Simulation summary

| Crystal | Symmetry | System | Method | Remark | Result |
|---|---|---|---|---|---|
| amorphous GaZnO_x (Ga/Zn = 1/1) | - | Ga atom (bonded to 4 O; 3.88 Å from the defect) at interstitial H (charge -1; as H on metal; nearest metals Zn at 1.7 Å, Zn at 1.7 Å, Ga at 3.1 Å, Ga at 3.2 Å and Ga at 3.4 Å) | r2SCAN | not checked against measurements; a learned potential made the glass; usually not the lowest form at this charge; without the cell's charged background, about 0.2 eV higher per unit of positive charge; with the core hole its sign may differ | initial-state Ga 1s binding energy relative to the average for gallium in the defect-free film 0.08 eV; initial-state contribution to the Ga 1s binding energy shift, referenced to the same atom with no defect present -0.12 eV |
| one Sr atom on a free-standing 1H-MoSe2 monolayer with a top-bottom Se vacancy pair at the closest possible separation | - | where it lands | r²SCAN+rVV10 | this method missed its lab check | atom-to-midplane distance of the sheet 2.83 angstrom |
| pristine NiAl(110) | - | ordered monolayer of the phosphonic acid C12H27O3P (R-PO(OH)2 → RPO3H* + ½ H2, R = dodecyl), 3.46 molecules per nm², 2 per cell | optB88-vdW on rev-vdW-DF2 geometries | not checked against measurements | energy change per molecule on reaction of the gas with the uncoated surface (negative if energy is released) -3.74 eV |
| non-crystalline InGaZnO4 formed by cooling at 3 kelvin per picosecond | - | In atom (bonded to 5 O at 2.02 to 2.20 Å), defect-free, quenched sample 6 | r2SCAN | such values missed their lab check, which had only other elements; a learned potential made the glass; the sign means little, as η is near 1 | indium-115 quadrupolar coupling C_Q 85 MHz; quadrupolar asymmetry parameter ηQ 0.90 |
| zincite (zinc monoxide) | - | Cu-on-Zn substitution adjacent to a Mg-on-Zn substitution (Cu(Zn)–Mg(Zn)), charge +1, spin 1, about C1 symmetry, nucleus: Cu with 4 O at 1.89 to 1.90 Å, part of the defect and with the most spin | PBEsol on HSE06 geometries | transition-metal guests' couplings missed their lab check; much of the isotropic part may be the PAW potential's error; the orbital term is left out, and may be large | ⁶³Cu isotropic hyperfine constant -129 MHz |
| the gas-phase reaction HCl + Si(OSiH3)3 → H + SiCl(OSiH3)3 | - | second reactant: a molecular model of an E′ centre, which is a threefold Si with an unpaired electron; surface modeled: silica | ωB97X-D3(BJ) | - | ΔS of reaction at 1 bar and 298 K -54.4 J/(mol K) |
| bare Mo(110) surface | - | band of the Pt-C stretch of CH3 bonded to Pt (mixed with the Pt-C stretch of CH3 bonded to two Mo and Pt; one mode per cell) at the reacting site after the step Pt(MeCp)Me3 → Pt(MeCp)Me2* + Me*, 1.1 nm² cell | rev-vdW-DF2 | other bonds also changed, which the equation doesn't show; the product may have lower forms | average length of the stretching bonds 2.123 angstrom |
| orthorhombic perovskite lead(II) zirconate | Pbam | Sc-on-Zr substitution (Sc(Zr)), with the pure elements as reservoirs | HSE06 | a hybrid suits this metal reservoir poorly; not checked against measurements | defect formation energy E^f for a mid-gap Fermi level 0.65 eV; most stable charge state with the Fermi level at midgap -1 e; defect formation energy of the -1 charge state for EF at the valence band edge 2.62 eV |
| Si0.5Ge0.5(100), with OH on each dimer's Si and H on its Ge, on alternate sides of the row | - | Si atom (in H2ISi; bonded to 2 H and I, and to Ge of the surface) of reacted SiH2I2 (split into H2ISi (on Ge) and I (on Si)), coverage 0.82 per nm² | r²SCAN ΔSCF on r²SCAN+rVV10 geometries | its lab check passed, but had no case like this; one random arrangement of the alloy; other products may be lower | Si 2p3/2 BE (vs. E_vac of the adsorbate-free surface, one-point calibration to experiment) 105.22 eV; binding energy offset of the silicon 2p3/2 photoemission peak from the substrate's own peak 1.58 eV; Si 2p3/2 BE shift from the substrate line (initial-state part only) 0.77 eV; final-state (screening) contribution to the Si 2p3/2 binding energy shift from the substrate line 0.81 eV |
| reaction Hf(CH3O)(MeCp)(CH3)* → Hf(MeCp)(CH3)* + CH3O* on Si-terminated HfSi(210) (axes b < c < a) | - | - | RPBE//rev-vdW-DF2 | this method puts whole depositions too far uphill | ΔE of reaction with adsorbates at infinite separation 0.25 eV |
| near-interfacial V_O center in the SiO2 (amorphous)/β-Ga2O3(-201) stack | - | 2.9 Å into the β-Ga2O3 from interface 1, total charge +2, reaction: H in the O vacancy + H on a nearby anion → the vacancy + H2 | r²SCAN + harmonic transition-state theory | one path at one site in one model; only H's modes are counted; no tunnelling; not checked against measurements | deuterium kinetic isotope effect (kH/kD) on the forward rate constant at 125 °C 3.3; deuterium kinetic isotope effect (kH/kD) on the forward rate constant at 400 °C 2.2; hydrogen-to-deuterium isotope effect on the backward reaction rate at 125 °C 2.2; hydrogen-to-deuterium isotope effect on the backward reaction rate at 400 °C 2.0 |
| C on Si's site with added F near the interface of nitrided SiO2 on the polar faces of 4H-SiC | - | 3.2 Å into the 4H-SiC from interface 1, the Si face, (0001), of 4H-SiC against nitrided SiO2 | TASK | one site in one model; the same calculation in HSE06 missed its lab check | position of the 0/-1 charge transition level relative to the valence-band maximum of 4H-SiC 2.09 eV |
| amorphous Ga-Zn oxide (Ga:Zn = 2:1) | - | Zn atom (bonded to 5 O; to 4 O without the defect; 2.40 Å from the defect) at interstitial H (charge +1; as a hydroxyl; nearest metals Ga at 2.3 Å, Zn at 2.4 Å, Ga at 2.5 Å, Ga at 2.5 Å and Zn at 2.6 Å) | r2SCAN | such values missed their lab check; a learned potential made the glass | ⁶⁷Zn NMR quadrupolar coupling parameter C_Q -29.0 MHz; quadrupolar asymmetry parameter ηQ 0.79 |
| amorphous SiO2 on an amorphous InGaZnO4 substrate | - | added S atom (bonded to 3 O at 1.53 to 1.56 Å; 2.8 Å into the amorphous InGaZnO4 from the interface) at an O vacancy with added S (charge +6; 2.8 Å into the amorphous InGaZnO4 from the interface) in a stack | PBEsol ΔSCF on HSE06 geometries | atoms' shifts narrowly missed their lab check; one small model of the interface; includes a wider rearrangement of the stack; an unsure alignment; atoms move off their sites; the passivant doesn't stay bonded at the defect | S 2p3/2 BE vs. amorphous InGaZnO4 VBM (calibrated to one measured line) 166.45 eV |
| gas-phase ion-pair formation e⁻ + CoCp(C2Me2) → Co(C2Me2)⁺ + Cp⁻ + e⁻ | - | C2Me2: 2-butyne | PBE0-D3(BJ)//ωB97X-D3(BJ) | not checked against measurements; a ground state's spin is unsure | thermochemical onset at 0 K 8.05 eV |
| YCl3 + N2H4 → Y(NH2NH)Cl2 + HCl (gas-phase protonolysis) | - | - | ωB97X-D3(BJ) | - | ΔS of reaction at 1 bar and 298 K -11.6 J/(mol K); reaction zero-point energy change ΔE_ZPE -12.7 kJ mol⁻¹ |
| trigonal tungsten hemicarbide (W2C) | P-31m | N bound to the W vacancy, N next to 5 W and 2 C, including the vacancy's formation, N taken from NH3 with release of H2, removed W referred to the pure element | r²SCAN+rVV10 on rescaled r²SCAN geometries | not checked against measurements | solution energy without ZPE correction 2.37 eV; E_sol incl. r2SCAN ZPE 1.95 eV |
| subsurface interstitial P under the Si-terminated PtSi(011) surface | - | axes b < a < c, 1.3 P atoms/nm², most stable site up to 2.37 Å deep | rev-vdW-DF2 | metastable, as a structure with a displaced host atom lies over 1 eV lower | maximum displacement of the host atoms 1.15 angstrom; host-lattice strain energy 2.75 eV |
| reaction Ir(C2H4)2(Cp)* + H* → Ir(C2H4)2* + CpH* on Ir(211) | - | - | harmonic transition-state theory on rev-vdW-DF2 | this method missed its lab check on barriers; an adsorbate's ring lies on the surface, and has nearly left its metal; a lower path, on which other bonds change too, may exist; the path's real top is probably higher; only an estimate, as no saddle converged | common logarithm of the rate constant of the forward reaction in s⁻¹ per site, at 200 °C and unit coverages -8.0; common logarithm of the rate constant of the forward reaction in s⁻¹ per site, at 300 °C and unit coverages -4.3; common logarithm of the rate constant of the forward reaction in s⁻¹ per site, at 400 °C and unit coverages -1.7 |
| gas-phase abstraction MoO2(acac)2 + OH → MoO2(CH3C(O)CHC(CH2)O)(acac) + H2O | - | acac: acetylacetonate | PW6B95-D3(BJ)//ωB97X-D3(BJ) | the same calculation in ωB97M-V missed its lab check on activation energies | Δ‡H at 298 K (doublet PES, referenced to separated reactants) -19.7 kJ mol⁻¹ |
| the gas-phase protolysis RhF6 + H2O2 → Rh(OOH)F5 + HF | - | - | ωB97M-V//ωB97X-D3(BJ) | this method missed its lab check on transition metals' reaction enthalpies; spin-contaminated; a ground state's spin is unsure; a species has a lower, rearranged form | H(products) − H(reactants) at 298 K -178.2 kJ mol⁻¹; ΔrG(100 °C, 1 bar) -180.9 kJ mol⁻¹; ΔrG(200 °C, 1 bar) -181.6 kJ mol⁻¹; ΔrG(300 °C, 1 bar) -182.3 kJ mol⁻¹; ΔrG(400 °C, 1 bar) -183.1 kJ mol⁻¹ |
| β-Si3N4 | P63/m | Ge on Si's site next to Mg on Si's site, charge -1, spin 1/2, about Cs symmetry, nucleus: Si with 4 N at 1.72 to 1.74 Å, 3.41 Å from the atom with the most spin, mean of 2 alike | DD-PBE0 on HSE06 geometries | the isotropic part lacks core polarization | ²⁹Si isotropic hyperfine coupling constant 3.62 MHz; anisotropic ²⁹Si hyperfine constant b (A∥ = a + 2b) -0.43 MHz |
| rutile tin(IV) oxide | - | Ca-on-Sn substitution (Ca(Sn)), in its lowest form at each charge | DD-r²SCAN | not checked against measurements | lowest diagonal component of the elastic dipole tensor in its principal axes, for charge state -2 and a Fermi level at the valence band edge (positive if it swells the crystal) 12.6 eV; intermediate principal value of the elastic dipole tensor (positive = expansive) for charge state -2, Fermi level at the VBM 19.1 eV; largest principal elastic dipole component, q = -2, Fermi level referenced to and set at the VBM (positive sign for lattice dilation) 21.0 eV |
| amorphous multicomponent oxide with In, Ga and Zn cations in a mole ratio of 2:1:3 | - | O atom (bonded to 2 In and 2 Zn; 3.33 Å from the defect) at interstitial H (charge +1; as a hydroxyl; nearest metals Ga at 2.4 Å, In at 2.5 Å, Zn at 2.6 Å, Zn at 2.7 Å and In at 3.2 Å) | HSE06 on r²SCAN geometries | such values missed their lab check; a learned potential made the glass; includes a lasting rearrangement of the glass | ¹⁷O C_Q 1.72 MHz |
| orthorhombic Sb2Se3 | Pnma | Sn on Se's site, on the 4c site with 3 Sb neighbours at a mean 2.87 Å | DD-RSH-CAM | - | d_min(Sn–Se), q = +4 2.68 angstrom; Δr(Sn) from the lattice site, q = +4 1.59 angstrom; d_min(Sn–Se), q = 0 2.81 angstrom; Δr(Sn) from the lattice site, q = 0 0.72 angstrom; d_min(Sn–Sb), q = -2 2.88 angstrom; Δr(Sn) from the lattice site, q = -2 0.27 angstrom |
| EtSH adsorbed on fluorinated rutile GeO2(110), with 5.6 terminal F and 5.6 bridging F per nm² | - | coverage 0.93 per nm², intact | r²SCAN+rVV10 | the gap nearly closes, so it's sensitive to the cell and method | shortest nonbonded distance from S of the adsorbed species to F of the substrate surface 3.06 angstrom |
| orthorhombic disilicon dinitride oxide (Si2N2O) | Cmc21 | migration of the K interstitial, path: the lowest for long-range travel along one line, charge +1 | PBEsol | not checked against measurements | lowest eigenvalue of the saddle-point elastic dipole tensor relative to the orientation-averaged ground state (positive for lattice expansion) -4.7 eV; middle eigenvalue of ΔP = P_saddle − ⟨P_ground state⟩, with ⟨ ⟩ the average over orientations (positive for lattice expansion) -0.7 eV; ΔP_max, largest principal elastic dipole of the transition state after subtracting the orientation-averaged ground-state dipole (positive for dilatation of the crystal) 7.7 eV |
| amorphous InGaO_x (In/Ga = 1/1) | - | Ga atom (bonded to 5 O at 1.89 to 2.04 Å), defect-free, quenched sample 7 | r2SCAN | such values missed their lab check; a learned potential made the glass | nuclear quadrupole coupling constant C_Q of ⁷¹Ga 11.4 MHz; quadrupolar asymmetry parameter ηQ 0.47 |
| Ge•(Si₂Ge) dangling bond near the relaxed Si0.5Ge0.5(001)/SiO2 boundary | - | 1.4 Å into the Si0.5Ge0.5 from interface 1, total charge 0, reaction: Ge• + HF → Ge-F + H | HISS | one path at one site in one model; the released atom ends up bonded, not free; not checked against measurements | barrier for the forward reaction 1.99 eV; barrier height for the reverse reaction 1.36 eV; ΔE = E_final − E_initial 0.63 eV |
| AlSb | - | bismuth-on-aluminum substitution | r²SCAN+rVV10 with HSE06 band edges | spin-orbit coupling matters here, and is left out; a charge may not be stable | (+/2+) CTL above the VBM 0.21 eV; (+/2+) CTL below the CBM 1.54 eV |
| diffusion of the interstitial F along the (101) twin boundary in C54 TiSi2 | - | with a the shortest axis and c the longest | RPBE | not checked against measurements | barrier height for diffusive migration along [010] 0.86 eV; barrier height for diffusive migration along [-101] 0.70 eV |
| hydroxyl-terminated monoclinic HfO2(-111) (2.3 terminal + 2.3 bridging OH per nm²) | - | ordered monolayer of the aminosilane C12H29NSi (O-H* + R-SiMe2(NMe2) → O-SiMe2R* + HNMe2, R = octyl), 2.29 molecules per nm², 1 per cell | rev-vdW-DF2 | this kind of calculation missed its lab check | film thickness from the topmost atom of the uncoated substrate to the topmost atom of the monolayer, ignoring hydrogen 6.3 angstrom |